Simulation summary

C in Fd-3m, shear plane (110), shear direction [001], remaining stresses zero
functional: r²SCAN
relative volume change at 19.2% shear strain: 4.7 %
relative volume change at 20.1% shear strain: 5.5 %

As1 Ga1 in F-43m, ordered alloy with P substituting for 1 of 4 As atoms, P-43m Ga4As3P cell, zero net charge, (111)[11-2] shear deformation with all other strains free to relax
functional: r²SCAN
relative volume change at 1.4% shear strain: 0.0 %
relative volume change at 3.5% shear strain: -0.1 %
relative volume change at 7% shear strain: -0.1 %
relative volume change at 10.5% shear strain: -0.2 %
relative volume change at 14% shear strain: -0.3 %
relative volume change at 17.5% shear strain: -0.6 %

Ge in Fd-3m, ordered alloy with Sn substituting for 1 of 2 Ge atoms, F-43m GeSn cell, zero net charge, (111)[11-2] shear deformation with all other strains free to relax
functional: r²SCAN
relative volume change at 1.4% shear strain: 0.0 %
relative volume change at 3.5% shear strain: 0.0 %
relative volume change at 7% shear strain: 0.0 %
relative volume change at 10.5% shear strain: -0.1 %
relative volume change at 14% shear strain: -0.2 %
relative volume change at 17.5% shear strain: -0.5 %

O2 Si1 in P3121, α-quartz phase, tensile loading in the [10-10] direction, remaining stresses relaxed to zero
functional: r²SCAN
volume change at 27.5% tensile strain: 5.9 %
volume change at 30% tensile strain: 6.2 %
volume change at 32.5% tensile strain: 6.5 %
volume change at 35% tensile strain: 6.9 %
volume change at 37.5% tensile strain: 7.2 %
volume change at 40% tensile strain: 7.6 %

Ta in Im-3m, shear plane (112), shear direction [-1-11], remaining stresses zero
functional: r²SCAN
relative volume change at 1.4% shear strain: 0.0 %
relative volume change at 3.5% shear strain: 0.0 %
relative volume change at 7% shear strain: 0.2 %
relative volume change at 10.5% shear strain: 0.3 %
relative volume change at 14% shear strain: 0.5 %

Al1 N1 in P63mc, ordered alloy with Mg substituting for 1 of 8 Al atoms, wurtzite, charge-neutral Al7MgN8 supercell, space group P3m1, (10-10)[-12-10] shear, other stress components relaxed
functional: r²SCAN
relative volume change at 1.4% shear strain: 0.0 %
relative volume change at 3.5% shear strain: 0.0 %
relative volume change at 7% shear strain: -0.2 %
relative volume change at 10.5% shear strain: -0.4 %
relative volume change at 14% shear strain: -0.8 %
relative volume change at 17.5% shear strain: -1.3 %

NiAl in Pm-3m, in uniaxial strain normal to (111), lateral lattice held
functional: r²SCAN
remark: past the first instability in r2SCAN
volume change at 15% tensile strain: 15.0 %
volume change at 18% tensile strain: 18.0 %
volume change at 21% tensile strain: 21.0 %
volume change at 24% tensile strain: 24.0 %
volume change at 27% tensile strain: 27.0 %
volume change at 30% tensile strain: 30.0 %

Ga2O3 in C2/m, β-gallia-type structure, axes b < c < a, β = 104°, in compression along [010], other stresses relaxed
functional: r²SCAN
relative volume change at 0.8% compressive strain: -0.3 %
relative volume change at 2% compressive strain: -0.9 %
relative volume change at 4% compressive strain: -1.9 %
relative volume change at 6% compressive strain: -2.9 %
relative volume change at 8% compressive strain: -3.8 %
relative volume change at 10% compressive strain: -4.9 %

N1 Ta1 in P-6m2, WC-type phase, stretched in the [0001] direction under uniaxial stress conditions
functional: r²SCAN
remark: past the first instability in r2SCAN
volume change at 17.5% tensile strain: 13.5 %
volume change at 20% tensile strain: 15.8 %
volume change at 22.5% tensile strain: 18.0 %
volume change at 25% tensile strain: 20.4 %
volume change at 27.5% tensile strain: 22.9 %
volume change at 30% tensile strain: 25.4 %

Mo1 Si2 in I4/mmm, C11b lattice, tensile axis [100], 8 GPa isotropic pressure maintained, all other σij relaxed, σ and ε taken from the pressurized state
functional: r²SCAN
volume change at 1% tensile strain: 0.6 %
volume change at 2.5% tensile strain: 1.5 %
volume change at 5% tensile strain: 3.0 %
volume change at 7.5% tensile strain: 4.5 %
volume change at 10% tensile strain: 6.0 %
volume change at 12.5% tensile strain: 7.5 %

Mo in Im-3m, under uniaxial strain perpendicular to (100), in-plane lattice parameters fixed
functional: r²SCAN
volume change at 1.2% tensile strain: 1.2 %
volume change at 3% tensile strain: 3.0 %
volume change at 6% tensile strain: 6.0 %
volume change at 9% tensile strain: 9.0 %

In1 P1 in F-43m, [210] tensile deformation with full transverse and shear relaxation
functional: r²SCAN
volume change at 27.5% tensile strain: 2.2 %